Relaxed structures from a DFT study of interstitial He at the threading edge (a-type) dislocation in SiC (P63mc)

They can include metastable forms and reference structures, such as a clean host or a free molecule. Learned potentials proposed many of the starting structures, and made any amorphous part.

The defect in the dipole's cell (C240HeSi240, charge -2), relaxed in r2SCAN:
481
Lattice="13.9724 -16.1839 0.0157 16.7774 16.1839 -0.0009 0 0 10.0766" pbc="T T T"
Si 7.481 -5.987 0.007
Si 19.758 -5.71 0.013
Si 3.008 -3.28 0.007
Si 8.896 -3.334 0.01
Si 11.843 -3.197 0.009
Si 14.889 -3.136 0.009
Si 18.03 -3.029 0.013
Si 24.581 -3.039 0.018
Si 21.322 -2.87 0.016
Si 9.93 -0.52 0.007
Si 12.939 -0.439 0.007
Si 15.997 -0.372 0.015
Si 26.522 -0.399 0.014
Si 23.383 -0.288 0.031
Si 4.056 2.115 0.01
Si 7.643 2.106 0.022
Si 19.822 2.533 0.015
Si 22.564 2.503 0.024
Si 24.184 5.032 0.009
Si 18.189 5.099 0.007
Si 21.187 5.161 0.018
Si 19.654 7.704 0.006
Si 22.726 7.661 0.006
Si 21.201 10.23 0.004
Si 18.174 10.331 0.003
Si 16.815 13.041 0.002
Si 13.752 13.081 -0.001
Si 4.801 -0.778 0.079
Si 7.102 -0.803 0.112
Si 19.128 -0.256 0.103
C 14.863 -13.962 1.898
C 10.438 -11.25 1.889
C 13.506 -11.27 1.897
C 16.637 -11.303 1.906
C 8.995 -8.605 1.886
C 12.039 -8.605 1.893
C 15.119 -8.582 1.9
C 18.237 -8.546 1.906
C 21.332 -8.52 1.908
C 7.479 -6.021 1.879
C 10.496 -5.967 1.889
C 13.523 -5.904 1.896
C 16.611 -5.835 1.899
C 19.762 -5.691 1.912
C 22.897 -5.721 1.906
C 5.953 -3.483 1.851
C 8.895 -3.367 1.887
C 3.024 -3.275 1.889
C 11.835 -3.224 1.898
C 14.862 -3.163 1.9
C 24.638 -3.071 1.911
C 17.986 -3.04 1.909
C 21.385 -2.841 1.901
C 7.276 -0.758 1.94
C 4.671 -0.689 1.927
C 1.847 -0.495 1.874
C 10.005 -0.541 1.885
C 12.921 -0.452 1.889
C 15.888 -0.388 1.895
C 26.597 -0.411 1.896
C 29.622 -0.444 1.896
C 23.595 -0.304 1.879
C 18.802 -0.146 1.871
C 4.118 2.099 1.896
C 7.503 2.063 1.904
C 10.761 2.222 1.893
C 13.857 2.305 1.884
C 25.527 2.313 1.88
C 28.539 2.254 1.891
C 16.827 2.404 1.866
C 22.588 2.441 1.884
C 19.765 2.498 1.871
C 5.821 4.828 1.892
C 8.972 4.898 1.9
C 12.095 4.982 1.891
C 15.151 5.039 1.883
C 24.191 5.007 1.883
C 18.169 5.078 1.881
C 21.184 5.1 1.886
C 22.721 7.628 1.881
C 10.467 7.686 1.892
C 13.563 7.7 1.888
C 16.617 7.703 1.885
C 19.655 7.672 1.882
C 21.2 10.201 1.877
C 18.182 10.317 1.885
C 12.062 10.389 1.888
C 15.146 10.369 1.887
C 16.828 13.025 1.888
C 13.781 13.059 1.889
Si 13.228 -14.859 2.526
Si 11.929 -12.161 2.524
Si 15.028 -12.178 2.522
Si 10.501 -9.497 2.525
Si 13.569 -9.49 2.525
Si 16.677 -9.479 2.525
Si 19.792 -9.488 2.524
Si 8.996 -6.872 2.525
Si 5.944 -6.842 2.524
Si 12.026 -6.839 2.525
Si 15.095 -6.778 2.525
Si 18.221 -6.681 2.526
Si 21.328 -6.641 2.529
Si 4.447 -4.266 2.517
Si 7.448 -4.306 2.518
Si 10.41 -4.216 2.523
Si 13.399 -4.118 2.525
Si 16.499 -4.022 2.525
Si 26.144 -4.003 2.536
Si 22.953 -3.856 2.548
Si 19.731 -3.766 2.539
Si 5.965 -1.784 2.512
Si 8.708 -1.62 2.523
Si 3.191 -1.513 2.534
Si 11.538 -1.436 2.521
Si 14.502 -1.371 2.515
Si 24.976 -1.292 2.538
Si 28.039 -1.346 2.531
Si 17.577 -1.232 2.499
Si 5.728 0.966 2.468
Si 9.277 1.185 2.505
Si 2.383 1.254 2.504
Si 12.421 1.325 2.513
Si 15.451 1.392 2.509
Si 23.967 1.449 2.519
Si 26.948 1.357 2.526
Si 18.375 1.507 2.468
Si 4.217 3.921 2.499
Si 7.419 3.905 2.5
Si 10.586 4.028 2.51
Si 13.675 4.093 2.514
Si 25.656 4.067 2.521
Si 16.694 4.152 2.509
Si 19.697 4.208 2.528
Si 22.652 4.16 2.531
Si 8.926 6.741 2.514
Si 24.229 6.736 2.524
Si 12.031 6.786 2.517
Si 15.099 6.806 2.518
Si 18.136 6.811 2.522
Si 21.182 6.809 2.527
Si 19.667 9.393 2.523
Si 10.474 9.516 2.517
Si 13.587 9.484 2.518
Si 16.644 9.457 2.521
Si 15.264 12.141 2.519
Si 18.271 12.066 2.522
Si 17.079 14.801 2.516
Si 21.909 -0.95 2.614
Si 21.141 1.423 2.602
He 19.943 -0.769 4.077
C 5.951 -1.871 4.33
C 13.277 -14.864 4.426
C 11.952 -12.167 4.42
C 15.045 -12.182 4.423
C 10.51 -9.503 4.416
C 13.577 -9.496 4.421
C 16.681 -9.484 4.427
C 19.792 -9.508 4.433
C 8.999 -6.881 4.408
C 12.025 -6.851 4.417
C 5.943 -6.845 4.405
C 15.088 -6.786 4.426
C 18.217 -6.695 4.434
C 21.325 -6.671 4.436
C 4.442 -4.291 4.39
C 7.45 -4.335 4.394
C 10.406 -4.242 4.407
C 13.375 -4.134 4.42
C 16.475 -4.033 4.43
C 26.177 -4.015 4.435
C 19.73 -3.783 4.443
C 8.738 -1.699 4.402
C 3.236 -1.535 4.408
C 11.5 -1.465 4.416
C 14.451 -1.399 4.414
C 28.099 -1.359 4.426
C 17.498 -1.274 4.416
C 22.124 -1.295 4.382
C 25.054 -1.295 4.429
C 5.665 1.051 4.415
C 9.247 1.181 4.423
C 2.42 1.258 4.416
C 12.363 1.313 4.419
C 15.384 1.382 4.416
C 24 1.424 4.409
C 26.998 1.352 4.421
C 18.281 1.597 4.391
C 21.111 1.595 4.425
C 4.218 3.928 4.41
C 7.409 3.876 4.414
C 10.57 4.014 4.415
C 13.651 4.078 4.415
C 25.675 4.059 4.415
C 16.662 4.165 4.407
C 22.671 4.186 4.409
C 19.657 4.258 4.405
C 8.92 6.72 4.418
C 24.237 6.743 4.41
C 12.03 6.768 4.417
C 15.091 6.804 4.412
C 18.121 6.826 4.406
C 21.179 6.817 4.405
C 19.664 9.388 4.402
C 10.494 9.477 4.421
C 13.599 9.476 4.415
C 16.649 9.457 4.409
C 15.294 12.132 4.411
C 18.291 12.058 4.402
C 17.133 14.785 4.412
C 23.002 -3.975 4.452
Si 14.885 -13.97 5.046
Si 10.442 -11.266 5.044
Si 13.515 -11.28 5.043
Si 16.64 -11.307 5.039
Si 8.996 -8.616 5.045
Si 12.04 -8.616 5.044
Si 15.119 -8.587 5.043
Si 18.238 -8.552 5.043
Si 21.33 -8.528 5.045
Si 7.476 -6.042 5.044
Si 10.492 -5.985 5.045
Si 13.515 -5.913 5.044
Si 16.607 -5.836 5.045
Si 22.919 -5.766 5.049
Si 19.765 -5.69 5.039
Si 5.949 -3.529 5.048
Si 8.887 -3.424 5.05
Si 3.048 -3.291 5.036
Si 11.81 -3.241 5.043
Si 14.836 -3.17 5.042
Si 24.654 -3.06 5.04
Si 17.979 -3.035 5.047
Si 21.506 -2.873 5.047
Si 4.786 -0.706 5.002
Si 12.871 -0.467 5.048
Si 15.834 -0.391 5.044
Si 23.543 -0.352 5.023
Si 26.634 -0.422 5.045
Si 7.494 2.022 5.037
Si 4.113 2.112 5.021
Si 10.739 2.214 5.038
Si 28.56 2.24 5.046
Si 13.825 2.288 5.041
Si 25.523 2.284 5.043
Si 16.779 2.416 5.048
Si 22.57 2.41 5.025
Si 19.748 2.511 5.033
Si 5.819 4.817 5.029
Si 8.965 4.877 5.027
Si 12.088 4.967 5.034
Si 15.138 5.032 5.038
Si 24.194 4.997 5.042
Si 18.151 5.085 5.04
Si 21.179 5.081 5.033
Si 22.718 7.615 5.042
Si 10.473 7.667 5.033
Si 13.564 7.693 5.037
Si 16.615 7.702 5.039
Si 19.652 7.662 5.04
Si 21.197 10.185 5.042
Si 18.19 10.31 5.037
Si 12.073 10.386 5.036
Si 15.156 10.366 5.037
Si 16.857 13.017 5.036
Si 13.81 13.058 5.033
Si 7.256 -1.019 5.097
Si 9.943 -0.56 5.064
Si 1.921 -0.506 5.057
Si 29.674 -0.455 5.054
Si 18.577 -0.021 5.124
C 14.877 -13.963 6.941
C 13.51 -11.267 6.933
C 16.633 -11.299 6.935
C 10.445 -11.247 6.93
C 9.005 -8.586 6.925
C 12.041 -8.595 6.931
C 15.117 -8.579 6.936
C 18.236 -8.561 6.943
C 21.333 -8.533 6.945
C 7.482 -6.006 6.919
C 10.491 -5.949 6.927
C 13.517 -5.894 6.935
C 16.611 -5.837 6.943
C 19.754 -5.718 6.943
C 5.95 -3.504 6.91
C 8.864 -3.353 6.916
C 3.041 -3.286 6.906
C 11.805 -3.217 6.927
C 14.848 -3.157 6.934
C 17.99 -3.057 6.944
C 24.615 -3.058 6.943
C 5.128 -0.787 6.876
C 6.764 -0.81 6.89
C 2.045 -0.509 6.939
C 9.788 -0.545 6.942
C 12.843 -0.459 6.934
C 15.87 -0.4 6.929
C 26.629 -0.414 6.937
C 29.698 -0.449 6.942
C 18.906 -0.3 6.895
C 23.588 -0.331 6.92
C 4.112 2.118 6.925
C 7.578 2.095 6.935
C 10.78 2.236 6.934
C 13.857 2.301 6.932
C 25.531 2.304 6.93
C 28.556 2.251 6.935
C 16.845 2.377 6.929
C 22.631 2.53 6.901
C 19.733 2.568 6.908
C 5.83 4.808 6.931
C 8.989 4.91 6.923
C 12.102 4.99 6.927
C 15.156 5.038 6.926
C 24.209 5.043 6.923
C 18.156 5.109 6.92
C 21.182 5.154 6.906
C 10.469 7.689 6.93
C 13.566 7.707 6.927
C 16.614 7.72 6.923
C 19.648 7.697 6.916
C 22.724 7.657 6.919
C 21.197 10.213 6.915
C 18.185 10.329 6.918
C 12.06 10.4 6.931
C 15.151 10.382 6.925
C 16.854 13.03 6.92
C 13.791 13.068 6.924
C 22.887 -5.731 6.953
C 21.331 -2.858 6.958
Si 4.576 -2.498 7.547
Si 22.332 0.826 7.539
Si 20.116 0.882 7.548
Si 16.527 -13.104 7.568
Si 13.363 -13.046 7.566
Si 11.991 -10.369 7.564
Si 15.085 -10.382 7.564
Si 18.231 -10.415 7.565
Si 8.961 -10.326 7.566
Si 7.486 -7.725 7.565
Si 10.518 -7.708 7.565
Si 13.566 -7.686 7.564
Si 16.662 -7.656 7.564
Si 19.779 -7.585 7.564
Si 22.879 -7.57 7.571
Si 5.954 -5.191 7.565
Si 8.958 -5.101 7.568
Si 11.962 -5.003 7.564
Si 15.02 -4.955 7.564
Si 18.134 -4.867 7.564
Si 24.494 -4.851 7.566
Si 21.322 -4.744 7.568
Si 7.336 -2.548 7.571
Si 10.237 -2.328 7.565
Si 13.246 -2.249 7.563
Si 16.318 -2.184 7.566
Si 26.264 -2.184 7.566
Si 19.511 -2.057 7.556
Si 23.093 -2.063 7.57
Si 3.758 0.342 7.566
Si 8.077 0.34 7.586
Si 0.569 0.448 7.559
Si 11.216 0.458 7.569
Si 14.269 0.522 7.57
Si 25.175 0.538 7.564
Si 28.223 0.481 7.57
Si 17.255 0.616 7.58
Si 5.838 2.937 7.567
Si 9.118 3.102 7.557
Si 12.268 3.199 7.56
Si 27.077 3.17 7.564
Si 15.308 3.263 7.566
Si 24.124 3.305 7.565
Si 18.254 3.376 7.569
Si 21.195 3.453 7.559
Si 7.387 5.792 7.552
Si 10.517 5.872 7.554
Si 13.611 5.922 7.558
Si 22.713 5.936 7.564
Si 16.644 5.966 7.562
Si 19.662 5.975 7.563
Si 21.189 8.496 7.562
Si 12.022 8.605 7.556
Si 15.1 8.611 7.558
Si 18.145 8.582 7.559
Si 19.729 11.15 7.558
Si 13.638 11.29 7.555
Si 16.707 11.259 7.556
Si 18.426 13.899 7.556
Si 15.387 13.961 7.554
C 8.953 -10.317 9.449
C 7.489 -7.706 9.445
C 5.959 -5.157 9.437
C 4.52 -2.482 9.43
C 7.393 -2.505 9.437
C 3.572 0.372 9.434
C 8.27 0.38 9.442
C 11.32 0.482 9.449
C 17.405 0.625 9.434
C 22.044 0.832 9.441
C 20.4 0.861 9.438
C 27.05 3.187 9.45
C 15.347 3.28 9.445
C 24.096 3.311 9.44
C 18.296 3.377 9.436
C 21.201 3.503 9.427
C 16.657 5.972 9.447
C 19.666 5.997 9.442
C 22.718 5.959 9.442
C 21.195 8.513 9.443
C 18.142 8.592 9.447
C 19.716 11.159 9.447
C 18.379 13.913 9.447
C 15.344 13.97 9.449
C 14.449 -15.721 9.458
C 16.502 -13.093 9.471
C 13.333 -13.033 9.461
C 11.982 -10.358 9.457
C 15.077 -10.374 9.465
C 18.231 -10.417 9.472
C 10.52 -7.697 9.454
C 13.568 -7.674 9.461
C 16.665 -7.652 9.466
C 19.776 -7.582 9.472
C 22.878 -7.569 9.475
C 8.974 -5.081 9.452
C 11.977 -4.986 9.459
C 15.035 -4.943 9.463
C 18.142 -4.86 9.469
C 21.316 -4.753 9.476
C 24.483 -4.849 9.469
C 10.286 -2.303 9.455
C 13.293 -2.232 9.46
C 16.366 -2.171 9.466
C 26.223 -2.181 9.468
C 19.56 -2.05 9.479
C 23.044 -2.077 9.475
C 14.357 0.54 9.455
C 28.151 0.495 9.459
C 25.066 0.558 9.452
C 5.843 2.896 9.465
C 9.147 3.118 9.464
C 12.304 3.217 9.456
C 7.387 5.791 9.459
C 10.526 5.882 9.458
C 13.622 5.933 9.452
C 12.02 8.61 9.454
C 15.099 8.617 9.451
C 13.624 11.295 9.452
C 16.693 11.269 9.451
Si 14.825 -13.957 10.085
Si 13.489 -11.26 10.083
Si 16.618 -11.293 10.085
Si 10.422 -11.241 10.082
Si 8.995 -8.584 10.084
Si 12.036 -8.589 10.083
Si 15.115 -8.571 10.082
Si 18.238 -8.551 10.083
Si 21.333 -8.52 10.087
Si 10.499 -5.943 10.084
Si 13.53 -5.881 10.082
Si 16.624 -5.822 10.081
Si 22.882 -5.712 10.088
Si 5.95 -3.442 10.066
Si 1.911 -0.497 10.069
Si 29.61 -0.438 10.088
Si 10.838 2.25 10.079
Si 13.921 2.315 10.076
Si 25.474 2.312 10.08
Si 28.501 2.258 10.083
Si 16.92 2.379 10.07
Si 5.831 4.811 10.069
Si 9.005 4.926 10.076
Si 12.123 5.004 10.075
Si 15.181 5.045 10.076
Si 10.473 7.702 10.073
Si 13.569 7.716 10.075
Si 16.621 7.718 10.079
Si 12.046 10.413 10.073
Si 15.137 10.389 10.076

The defect in the dipole's cell (C240HeSi240), relaxed in r2SCAN:
481
Lattice="13.9724 -16.1839 0.0157 16.7774 16.1839 -0.0009 0 0 10.0766" pbc="T T T"
Si 3.01 -3.271 0.006
Si 8.905 -3.333 0.009
Si 11.854 -3.202 0.008
Si 18.037 -3.056 0.009
Si 24.576 -3.058 0.014
Si 9.949 -0.527 0.007
Si 12.963 -0.449 0.006
Si 16.024 -0.387 0.008
Si 26.496 -0.408 0.014
Si 23.34 -0.291 0.02
Si 4.048 2.107 0.011
Si 7.649 2.095 0.023
Si 10.851 2.238 0.003
Si 9.011 4.908 0.002
Si 21.185 5.199 0.007
Si 16.811 13.045 0.001
Si 4.808 -0.774 0.076
Si 7.115 -0.805 0.112
Si 19.164 -0.252 0.07
C 5.96 -3.474 1.85
C 19.712 2.605 1.842
C 14.842 -13.967 1.9
C 10.426 -11.254 1.89
C 13.495 -11.277 1.898
C 16.628 -11.314 1.908
C 9 -8.595 1.883
C 12.039 -8.608 1.893
C 15.118 -8.591 1.901
C 18.235 -8.568 1.907
C 21.334 -8.547 1.91
C 7.486 -6.011 1.876
C 10.506 -5.965 1.887
C 13.533 -5.907 1.895
C 16.621 -5.847 1.9
C 22.902 -5.768 1.906
C 19.762 -5.733 1.912
C 8.911 -3.368 1.884
C 3.024 -3.265 1.888
C 11.855 -3.227 1.896
C 14.888 -3.168 1.897
C 18.023 -3.057 1.907
C 24.615 -3.084 1.911
C 21.386 -2.957 1.899
C 7.301 -0.764 1.936
C 4.679 -0.682 1.926
C 1.836 -0.494 1.876
C 10.036 -0.549 1.886
C 12.972 -0.459 1.891
C 15.982 -0.395 1.895
C 26.525 -0.416 1.903
C 29.588 -0.446 1.899
C 23.42 -0.314 1.904
C 18.966 -0.129 1.891
C 4.104 2.097 1.897
C 7.505 2.055 1.904
C 10.777 2.21 1.894
C 28.51 2.248 1.894
C 13.882 2.295 1.883
C 25.483 2.301 1.884
C 16.852 2.401 1.864
C 22.592 2.492 1.857
C 5.82 4.812 1.894
C 8.979 4.882 1.902
C 12.104 4.97 1.892
C 15.157 5.037 1.882
C 24.197 5.03 1.876
C 18.147 5.121 1.872
C 21.18 5.139 1.879
C 22.726 7.649 1.877
C 10.472 7.665 1.893
C 13.563 7.696 1.888
C 16.608 7.723 1.882
C 19.65 7.695 1.879
C 21.202 10.216 1.874
C 18.178 10.332 1.883
C 12.057 10.383 1.889
C 15.138 10.378 1.886
C 16.818 13.031 1.887
C 13.764 13.061 1.889
Si 13.207 -14.862 2.528
Si 11.918 -12.164 2.526
Si 15.017 -12.186 2.524
Si 10.5 -9.495 2.525
Si 13.566 -9.497 2.526
Si 16.671 -9.495 2.527
Si 19.79 -9.513 2.527
Si 9.003 -6.861 2.523
Si 5.949 -6.819 2.522
Si 12.032 -6.841 2.525
Si 15.097 -6.788 2.525
Si 18.216 -6.716 2.528
Si 21.328 -6.686 2.532
Si 4.451 -4.25 2.515
Si 7.457 -4.296 2.516
Si 10.424 -4.215 2.522
Si 13.414 -4.122 2.524
Si 16.512 -4.036 2.526
Si 26.141 -4.011 2.536
Si 19.723 -3.854 2.542
Si 5.98 -1.774 2.511
Si 8.731 -1.625 2.521
Si 3.192 -1.504 2.534
Si 11.573 -1.442 2.52
Si 14.563 -1.378 2.513
Si 17.681 -1.253 2.501
Si 24.902 -1.307 2.546
Si 27.999 -1.348 2.534
Si 5.71 0.976 2.472
Si 9.286 1.172 2.505
Si 2.368 1.254 2.506
Si 12.441 1.316 2.512
Si 15.476 1.387 2.507
Si 23.921 1.445 2.535
Si 26.919 1.355 2.529
Si 18.398 1.532 2.481
Si 4.209 3.912 2.502
Si 7.421 3.892 2.501
Si 10.594 4.014 2.511
Si 13.683 4.087 2.513
Si 25.647 4.07 2.523
Si 16.697 4.162 2.508
Si 22.66 4.235 2.528
Si 19.668 4.307 2.524
Si 8.931 6.718 2.517
Si 12.038 6.773 2.517
Si 15.101 6.811 2.517
Si 24.235 6.765 2.522
Si 18.125 6.851 2.519
Si 21.182 6.852 2.523
Si 19.666 9.417 2.521
Si 10.484 9.485 2.519
Si 13.588 9.482 2.518
Si 16.639 9.475 2.52
Si 15.258 12.148 2.519
Si 18.269 12.08 2.521
Si 17.062 14.805 2.517
Si 22.973 -3.947 2.55
Si 21.106 1.831 2.648
Si 21.882 -1.263 2.661
C 5.96 -1.862 4.328
C 13.258 -14.867 4.427
C 11.941 -12.172 4.421
C 15.035 -12.189 4.424
C 10.508 -9.503 4.416
C 13.574 -9.503 4.422
C 16.677 -9.498 4.429
C 19.792 -9.527 4.435
C 9.005 -6.871 4.406
C 12.03 -6.853 4.416
C 5.946 -6.828 4.402
C 15.092 -6.795 4.425
C 18.217 -6.722 4.434
C 21.329 -6.699 4.439
C 4.445 -4.278 4.388
C 7.457 -4.327 4.391
C 10.42 -4.241 4.405
C 13.393 -4.137 4.419
C 16.493 -4.046 4.429
C 26.166 -4.021 4.435
C 19.732 -3.842 4.444
C 8.757 -1.702 4.401
C 3.236 -1.526 4.408
C 11.53 -1.469 4.415
C 14.507 -1.406 4.411
C 28.06 -1.36 4.427
C 17.605 -1.306 4.398
C 21.966 -1.293 4.409
C 24.977 -1.309 4.431
C 5.655 1.056 4.417
C 9.261 1.172 4.423
C 2.407 1.258 4.417
C 12.387 1.305 4.418
C 26.972 1.345 4.422
C 15.414 1.377 4.412
C 23.973 1.421 4.414
C 18.317 1.57 4.394
C 21.13 1.69 4.384
C 4.213 3.921 4.412
C 7.412 3.864 4.415
C 10.58 4.002 4.415
C 13.664 4.071 4.414
C 25.663 4.059 4.417
C 16.677 4.158 4.407
C 22.676 4.227 4.402
C 19.654 4.29 4.399
C 8.925 6.702 4.42
C 12.035 6.759 4.417
C 15.097 6.801 4.411
C 18.119 6.845 4.402
C 21.178 6.843 4.399
C 24.241 6.764 4.406
C 19.664 9.407 4.399
C 10.493 9.465 4.423
C 13.598 9.473 4.415
C 16.646 9.468 4.407
C 15.284 12.138 4.411
C 18.288 12.07 4.401
C 17.116 14.789 4.412
C 22.988 -3.986 4.456
Si 14.874 -13.973 5.048
Si 10.441 -11.264 5.046
Si 13.509 -11.285 5.045
Si 16.634 -11.318 5.041
Si 9.003 -8.601 5.044
Si 12.042 -8.618 5.045
Si 15.119 -8.598 5.044
Si 18.236 -8.579 5.046
Si 21.333 -8.559 5.049
Si 7.482 -6.03 5.042
Si 10.5 -5.981 5.044
Si 13.522 -5.919 5.044
Si 16.612 -5.857 5.046
Si 19.764 -5.744 5.046
Si 5.956 -3.52 5.046
Si 8.899 -3.424 5.049
Si 3.049 -3.28 5.035
Si 11.825 -3.245 5.043
Si 14.855 -3.182 5.043
Si 18.004 -3.077 5.045
Si 24.647 -3.088 5.048
Si 4.793 -0.7 5.002
Si 12.899 -0.472 5.047
Si 15.874 -0.382 5.046
Si 26.596 -0.426 5.047
Si 23.485 -0.346 5.03
Si 7.495 2.013 5.039
Si 4.105 2.11 5.023
Si 10.75 2.204 5.039
Si 28.548 2.238 5.048
Si 13.839 2.284 5.041
Si 25.517 2.285 5.049
Si 16.799 2.409 5.049
Si 22.601 2.472 5.027
Si 19.731 2.557 5.034
Si 5.819 4.8 5.031
Si 8.969 4.859 5.028
Si 12.093 4.957 5.034
Si 15.143 5.03 5.037
Si 24.205 5.028 5.044
Si 18.144 5.113 5.041
Si 21.179 5.12 5.031
Si 10.475 7.649 5.035
Si 22.722 7.639 5.04
Si 13.565 7.688 5.037
Si 16.611 7.717 5.038
Si 19.65 7.687 5.037
Si 21.199 10.202 5.04
Si 18.188 10.325 5.036
Si 12.071 10.374 5.037
Si 15.152 10.371 5.037
Si 16.852 13.023 5.037
Si 13.801 13.055 5.036
Si 22.917 -5.791 5.055
Si 21.442 -2.951 5.065
Si 7.272 -1.024 5.098
Si 9.963 -0.565 5.064
Si 1.914 -0.504 5.057
Si 29.655 -0.455 5.054
Si 18.682 -0.063 5.107
C 14.864 -13.969 6.942
C 13.503 -11.273 6.935
C 16.627 -11.311 6.937
C 10.439 -11.249 6.932
C 9.009 -8.575 6.924
C 12.041 -8.599 6.931
C 15.117 -8.59 6.937
C 18.235 -8.583 6.945
C 21.335 -8.557 6.948
C 7.487 -5.997 6.916
C 10.498 -5.947 6.925
C 13.524 -5.9 6.934
C 16.615 -5.854 6.942
C 19.753 -5.755 6.947
C 5.955 -3.498 6.907
C 8.873 -3.351 6.914
C 3.042 -3.278 6.905
C 11.818 -3.22 6.926
C 14.862 -3.167 6.933
C 17.996 -3.081 6.939
C 24.61 -3.075 6.946
C 5.134 -0.784 6.876
C 6.774 -0.809 6.889
C 9.808 -0.551 6.941
C 2.036 -0.509 6.939
C 12.872 -0.468 6.932
C 29.677 -0.451 6.942
C 15.913 -0.41 6.926
C 26.597 -0.421 6.939
C 18.962 -0.307 6.893
C 23.54 -0.338 6.919
C 4.106 2.112 6.927
C 7.585 2.087 6.937
C 10.796 2.226 6.934
C 28.54 2.245 6.937
C 13.876 2.293 6.931
C 25.517 2.3 6.935
C 16.863 2.372 6.929
C 19.735 2.603 6.895
C 22.638 2.573 6.888
C 5.83 4.792 6.933
C 8.995 4.895 6.924
C 12.111 4.98 6.927
C 15.163 5.035 6.924
C 18.154 5.129 6.917
C 24.212 5.065 6.921
C 21.182 5.185 6.899
C 10.473 7.672 6.931
C 13.568 7.703 6.927
C 16.612 7.731 6.92
C 19.647 7.716 6.913
C 22.726 7.675 6.915
C 21.198 10.226 6.913
C 18.183 10.341 6.916
C 12.057 10.391 6.931
C 15.146 10.386 6.924
C 16.848 13.034 6.92
C 13.782 13.065 6.925
C 22.888 -5.757 6.956
C 21.32 -2.92 6.96
Si 4.581 -2.492 7.546
Si 20.121 0.933 7.536
Si 22.338 0.885 7.526
Si 21.196 3.493 7.546
Si 13.354 -13.051 7.569
Si 16.519 -13.113 7.57
Si 11.99 -10.371 7.566
Si 15.081 -10.393 7.565
Si 18.228 -10.436 7.567
Si 8.968 -10.309 7.566
Si 7.492 -7.711 7.563
Si 10.525 -7.702 7.565
Si 13.568 -7.693 7.564
Si 16.662 -7.676 7.566
Si 19.777 -7.62 7.567
Si 5.959 -5.181 7.563
Si 8.965 -5.096 7.567
Si 11.97 -5.005 7.563
Si 15.026 -4.968 7.564
Si 18.136 -4.898 7.565
Si 24.491 -4.875 7.57
Si 21.318 -4.795 7.567
Si 7.344 -2.547 7.569
Si 10.248 -2.332 7.564
Si 13.258 -2.258 7.562
Si 16.33 -2.203 7.563
Si 26.258 -2.194 7.569
Si 19.501 -2.104 7.551
Si 23.094 -2.103 7.564
Si 3.756 0.339 7.567
Si 8.09 0.335 7.587
Si 0.559 0.444 7.561
Si 11.234 0.45 7.569
Si 14.291 0.515 7.569
Si 25.151 0.532 7.568
Si 28.205 0.477 7.571
Si 17.285 0.613 7.578
Si 5.838 2.923 7.57
Si 9.125 3.088 7.558
Si 12.278 3.191 7.56
Si 27.071 3.17 7.568
Si 15.316 3.262 7.565
Si 24.135 3.335 7.56
Si 18.248 3.402 7.559
Si 7.389 5.768 7.554
Si 10.522 5.855 7.555
Si 13.613 5.918 7.557
Si 16.638 5.982 7.559
Si 19.658 6.002 7.558
Si 22.718 5.963 7.561
Si 21.19 8.514 7.559
Si 8.908 8.584 7.557
Si 12.022 8.593 7.556
Si 15.097 8.616 7.557
Si 18.142 8.598 7.557
Si 19.729 11.162 7.556
Si 13.634 11.286 7.556
Si 16.704 11.266 7.556
Si 18.424 13.902 7.556
Si 15.381 13.96 7.554
He 21.272 -0.964 8.416
C 8.955 -10.306 9.447
C 7.494 -7.695 9.442
C 5.963 -5.151 9.435
C 8.983 -5.078 9.449
C 4.524 -2.478 9.429
C 7.402 -2.505 9.435
C 3.567 0.367 9.435
C 8.288 0.374 9.442
C 17.444 0.612 9.444
C 20.404 0.905 9.43
C 22.047 0.877 9.43
C 15.361 3.276 9.445
C 24.098 3.332 9.433
C 18.29 3.398 9.424
C 21.199 3.538 9.414
C 16.651 5.985 9.443
C 19.661 6.018 9.437
C 22.721 5.979 9.438
C 21.195 8.526 9.44
C 15.094 8.622 9.449
C 18.138 8.605 9.444
C 19.715 11.167 9.446
C 16.687 11.275 9.449
C 18.374 13.914 9.447
C 15.333 13.968 9.45
C 14.433 -15.727 9.46
C 16.49 -13.104 9.473
C 13.317 -13.041 9.463
C 11.976 -10.362 9.458
C 15.071 -10.385 9.467
C 18.228 -10.436 9.474
C 10.526 -7.694 9.452
C 13.57 -7.681 9.461
C 16.666 -7.668 9.468
C 19.776 -7.61 9.475
C 11.987 -4.988 9.458
C 15.044 -4.953 9.462
C 18.149 -4.881 9.469
C 24.477 -4.865 9.472
C 21.316 -4.795 9.476
C 10.3 -2.307 9.453
C 13.311 -2.24 9.458
C 16.384 -2.184 9.463
C 26.208 -2.188 9.47
C 19.559 -2.075 9.484
C 23.034 -2.098 9.478
C 11.346 0.472 9.45
C 14.391 0.53 9.455
C 25.028 0.549 9.465
C 28.123 0.487 9.464
C 5.843 2.882 9.467
C 9.159 3.105 9.466
C 12.32 3.206 9.456
C 27.033 3.184 9.454
C 7.39 5.77 9.461
C 10.533 5.866 9.459
C 13.627 5.928 9.451
C 8.907 8.59 9.46
C 12.019 8.601 9.455
C 13.616 11.294 9.452
Si 14.812 -13.964 10.087
Si 13.482 -11.267 10.085
Si 16.611 -11.306 10.088
Si 10.418 -11.24 10.083
Si 9 -8.571 10.082
Si 12.036 -8.591 10.083
Si 15.113 -8.583 10.084
Si 18.234 -8.577 10.085
Si 21.334 -8.548 10.088
Si 7.487 -5.976 10.081
Si 10.506 -5.94 10.082
Si 13.534 -5.888 10.082
Si 16.625 -5.842 10.082
Si 19.755 -5.751 10.088
Si 22.886 -5.749 10.085
Si 5.956 -3.435 10.065
Si 14.899 -3.149 10.081
Si 21.322 -2.938 10.08
Si 1.904 -0.498 10.069
Si 29.593 -0.442 10.089
Si 13.934 2.308 10.075
Si 25.459 2.313 10.081
Si 28.487 2.253 10.085
Si 16.929 2.384 10.066
Si 22.566 2.544 10.065
Si 19.814 2.577 10.058
Si 5.83 4.791 10.071
Si 12.131 4.993 10.076
Si 15.184 5.047 10.074
Si 18.181 5.127 10.073
Si 24.189 5.057 10.077
Si 10.478 7.682 10.074
Si 13.571 7.712 10.074
Si 16.617 7.734 10.076
Si 19.651 7.728 10.079
Si 22.729 7.684 10.079
Si 21.202 10.245 10.078
Si 18.172 10.345 10.078
Si 12.047 10.402 10.073
Si 15.134 10.393 10.075
Si 13.746 13.077 10.075
